Pt9Ag17Ge (10-11) (space group R3m, rhombohedral)
functional: r²SCAN
surface energy: 1.09 J/m2

MnFe3Al4 (space group I4/mmm), (112) surface
functional: r²SCAN
surface energy: 1.86 J/m2

Fe8Co2Si (201) (space group C2/m, monoclinic)
functional: r²SCAN
surface energy: 2.58 J/m2

Ba7Sr8NiO16 (111) (space group C2/m, monoclinic)
functional: r²SCAN
surface energy: 0.44 J/m2

Hg2SnSe4 (space group I-4), (001) surface
functional: r²SCAN+rVV10
surface energy: 0.36 J/m2

Cs4SrSn3Se9 (space group R3), (11-20) surface
functional: r²SCAN+rVV10
remark: may be polar
surface energy: 0.47 J/m2

NdIr2Zn9 (101) (space group I41/amd, tetragonal)
functional: r²SCAN
surface energy: 1.28 J/m2

TaFePt2 (213) (space group I4/mmm, tetragonal)
functional: r²SCAN
surface energy: 2.52 J/m2

Pt2Cu13 (113) (space group P-1, triclinic)
functional: r²SCAN
surface energy: 1.55 J/m2

La4PdCu3 (101) (space group Pm, monoclinic)
functional: r²SCAN
surface energy: 0.88 J/m2

Mg2Mn3O8 (10-13) (space group P63mc, hexagonal)
functional: r²SCAN+U
remark: may be polar
surface energy: 1.45 J/m2

Zr5TaSi4 (space group P4/m), (201) surface
functional: r²SCAN+rVV10
surface energy: 2.30 J/m2